[WC] monoclinic AsBa2GaSn [No. 11], (010) surface, 9.2 Å film: electron affinity (EA) = 2.69 eV
[TM] monoclinic BiSbSe2Te [No. 11] (remark: doubtful: it includes the strain energy of another functional's geometry): formation energy = -0.27 eV per atom
[HISS] monoclinic Ag2Au2Mg3 [No. 12], substitutional indium impurity at the magnesium site (In_Mg) (next to 2 Ag, 6 Au and 6 Mg), 1 in 12: electronic density of states near the Fermi level (within about 0.4 eV) = 0.230 states/eV per atom
[HISS] tetragonal Au5LaY4 [No. 123]: electronic density of states near the Fermi level (within about 0.2 eV) = 0.491 states/eV per atom
[DFT-PBEsol] tetragonal SnTi2V [No. 123], (110) surface, 4.7 Å film: total magnetic moment per atom = 0.58 μB per atom
[DFT (r2SCAN)] triclinic GaInSe3TeZn [No. 1], neutral antisite tellurium on the selenium sublattice (Te_Se) (site 3 of 3), 35-atom cell: avg. 1NN radial relaxation around the defect (+ outward, − inward) = 0.102 angstrom, largest displacement magnitude among host-lattice atoms = 0.131 angstrom
[DFT (LDA)] trigonal ordered In0.75Ga0.25As [No. 156], substitutional tin impurity at the gallium site (Sn_Ga), 1 in 4 (remark: doubtful): cell spin magnetic moment = 0.216 Bohr magnetons, largest local magnetic moment (spin contribution) = 0.031 Bohr magnetons
[HSE12] orthorhombic CdSb2Sr2 [No. 36], (110) surface, 9.1 Å film: ionization potential = 3.49 eV
[DFT (r2SCAN)] Mg3BN3 [P4/mmm], Ag substituting for Mg (4-fold site), 1 in 24: lattice parameter a = 3.090 angstrom, c lattice constant = 7.881 angstrom, mean dopant-site bond length (CN = 4) = 2.244 angstrom, relative change in volume per atom = 0.803 %
[PBEsol+U] Co3O6Rb, (010) surface slab, about 13 Å thick (on the ordered crystal's own axes), with Ir for the outermost Co: largest local magnetic moment (spin contribution) = 3.175 Bohr magnetons
[DFT-PBEsol] tetragonal Au2Zr [No. 139], (100) surface, 8.9 Å film: electronic density of states near the Fermi level (within about 0.2 eV) = 0.772 states/eV per atom
[HISS] monoclinic IPt6Te7 [No. 6], middle pair: electronic density of states near the Fermi level (within about 0.4 eV) = 0.302 states/eV per atom
[SOGGA] BeAg2SnTe4 [I-42m], (100) surface, 9.1 Å film: ionization potential = 4.73 eV
[DFT (LDA)] tetragonal Ag5MgSc4 [No. 123], (101) surface, 9.8 Å film: work function = 3.82 eV
[v2-sregTM] tetragonal As2CaY2 [No. 127], (100) surface, 7.8 Å film: ionization potential = 3.46 eV
[hybrid DFT (HSE06)] orthorhombic Au2EuGe2SrZn4 [No. 38]: total magnetic moment per atom = 0.71 μB per atom
[DFT (LDA)] monoclinic SZn2Zr4 [No. 12], (100) surface, 8.9 Å film: electronic density of states near the Fermi level (within about 0.2 eV) = 1.164 states/eV per atom
[DFT (r2SCAN)] tetragonal Co2GaY2 [No. 127], neutral cobalt vacancy defect (Vac_Co), 30-atom cell: electronic density of states near the Fermi level (within about 0.4 eV) = 0.762 states/eV per atom, spin polarization ratio near the Fermi energy = -29.15 %, cell spin magnetic moment = 10.4 Bohr magnetons, largest local magnetic moment (spin contribution) = 1.521 Bohr magnetons
[DFT (LDA)] cubic VZn7 [No. 225], substitutional hafnium impurity at the vanadium site (Hf_V), 1 in 4: electronic density of states near the Fermi level (within about 0.4 eV) = 0.508 states/eV per atom
[DFT (r2SCAN)] monoclinic ordered Ta2Se1.5S1.5 [No. 6]: average volume per atom = 19.1 Å³/atom
[SG4] monoclinic AtC2Ca2 [No. 15] (remark: doubtful: it includes the strain energy of another functional's geometry): formation energy = -0.44 eV per atom
[HSE06+D3] ReSeTe [P-1], sheet, 1 layer: ionization potential = 5.33 eV
[vdW-DF] tetragonal Ag8Au [No. 139], (100) surface, 8.6 Å film: work function = 3.98 eV
[DFT-PBEsol] rhombohedral ordered Cd0.2Hg0.2Zn0.6Te [No. 160], (11-20) surface, 4.4 Å film: calculated VBM–CBM gap = 1.98 eV
[HISS] monoclinic Cr5Mn [No. 12], (110) surface, 10.6 Å film: electronic density of states near the Fermi level (within about 0.2 eV) = 0.508 states/eV per atom
[DFT (r2SCAN)] tetragonal CaCuMg [No. 129], substitutional gold impurity at the copper site (Au_Cu), 12.5% Au: relative change in volume per atom = 0.477 %
[hybrid DFT (HSE06)] tetragonal Al3AuY4 [No. 123]: electronic density of states near the Fermi level (within about 0.4 eV) = 0.434 states/eV per atom
[DFT (LDA)] CsCuZrSe3 [Cmcm], Br substituting for Se (6-fold site), 1 in 18 (remark: doubtful: it includes the strain energy of another functional's geometry): substitution energy = -0.34 eV
[DFT (r2SCAN)] monoclinic Ba3Ga4Si2 [No. 12], (110) surface, 16.2 Å film: mean nearest-neighbour distance = 2.763 angstrom, slab thickness between the outermost nuclei = 15.24 angstrom, minimum nearest-neighbour distance = 2.312 angstrom
[r2SCAN+rVV10] monoclinic ordered Sc0.125Ga0.625Al0.25N [No. 8], substitutional iron impurity at the gallium site (Fe_Ga) (site 5 of 5), 1 in 10: cell spin magnetic moment = 5 Bohr magnetons, largest local magnetic moment (spin contribution) = 3.750 Bohr magnetons
[DFT (r2SCAN)] VRhSb [F-43m], neutral V vacancy, 24-atom cell (remark: doubtful): avg. 1NN radial relaxation around the defect (+ outward, − inward) = 0.143 angstrom, largest displacement magnitude among host-lattice atoms = 0.143 angstrom
[DFT-PBEsol] monoclinic ordered LaZnSi0.25Ge0.75 [No. 5]: average volume per atom = 22.1 Å³/atom